Calculated properties

DFT-HSE06 run on alpha-quartz silica in P3221, N dopant on an O site neighboring a Sn dopant on a Si site finished: E_b for N(O)⁰ + Sn(Si)⁰ -> (N(O)-Sn(Si))⁰ (positive means attraction) = 0.31 eV
r²SCAN with HSE06 band edges run on monoclinic lanthanum vanadate, O interstitial, under the most favorable growth conditions for the defect (remark: further charges may be stable) finished: midgap formation energy = 2.26 eV